DFT results

compound; space group; system; theory; remark; ¹⁴N HFC principal value A_ii (lowest in magnitude) [MHz]; intermediate-magnitude principal value of the ¹⁴N hyperfine tensor [MHz]; principal ¹⁴N hyperfine coupling constant of largest magnitude [MHz]; core-polarization contribution to the ¹⁴N isotropic hyperfine coupling constant [MHz]
wurtzite gallium mononitride; P6₃mc, No. 186; Ru replacing Ga (Ru_Ga), charge -1, spin 2, about Cs symmetry, nucleus: N with 3 Ga at 1.90 Å and 1 Ru at 2.15 Å, 2.15 Å from the atom with the most spin, mean of 2 alike; DFT-HSE06; the ground state is unsure; 3.61; 4.54; 6.35; -1.54